Computed values

DFT-r2SCAN predicts that δ′-Ti2N has a plasma energy (a) of 3.3 eV and a plasma energy (c) of 2.7 eV.

r²SCAN+U and PBEsol+U predicts that LaVOS2 [C2/m] has a highest polar longitudinal frequency of 537 cm-1.

r²SCAN+U and HSE06 gives MnInO3 [P63cm] an electronic permittivity of 4.90, an ionic permittivity of 11.1, a refractive index of 2.21, a birefringence of 0.105, a reflectance below the gap of 0.143 and an electronic polarisability of 7.82 Å³ per formula unit.

HSE06+SOC predicts that Ag3SbSe2S2 [C2] has a undoped Seebeck coefficient (600 K) of -437 μV/K and a undoped Seebeck coefficient (900 K) of -339 μV/K.

DFT-r2SCAN gives Ba3Co(CN)3 [P63/m] a rms displacement along one axis at 298 K (Ba) of 0.106 Å, a rms displacement along one axis at 298 K (Co) of 0.094 Å, a rms displacement along one axis at 298 K (C) of 0.099 Å and a rms displacement along one axis at 298 K (N) of 0.126 Å.

DFT-r2SCAN gives δ′-NbN a nearest neighbours (Nb–N) of 2.21 Å.

DFT-r2SCAN gives rhombohedral LaOF an energy above hull of 0.0 meV/atom, a cohesive energy of 6.71 eV/atom and a density of 6.04 g/cm³. Experiment gives LaOF (phase not stated) a density of 6.02 g/cm³.

r²SCAN+rVV10 gives AgInSnTe4 [I-4] (for T = 600 K) a frequency below which heat is carried in 100 nm grains (50%) of 28 cm-1 and a frequency below which heat is carried in 100 nm grains (90%) of 47 cm-1.